1. hexagonal Mn2PI (P-6m2): PW91 (remark: not the ground state) formation energy -0.16 eV/atom
2. Fe2Rh3B2C2 (P63/mmc): DFT-PBE formation energy 0.01 eV/atom
3. orthorhombic Sn5Co6Er3 (Immm): DFT-PBE formation energy -0.34 eV/atom
4. Ge4S5Se3 (P3m1): DFT (LDA) (remark: doubtful: it includes the strain energy of another functional's geometry) formation energy -0.30 eV/atom
5. rhombohedral Sn2SSe (R-3m): DFT-PBEsol formation energy -0.45 eV/atom
6. orthorhombic AlGa3P2Sb2 (Pmm2): PBE+D3(BJ) (remark: doubtful: it includes the strain energy of another functional's geometry) formation energy -0.22 eV/atom
7. monoclinic AlGa7N8 (Cm): DFT (LDA) (remark: doubtful: it includes the strain energy of another functional's geometry) formation energy -0.93 eV/atom
8. monoclinic PdCoTe4 (P2/m): PET-OMat-S (machine-learned potential) formation energy -0.28 eV/atom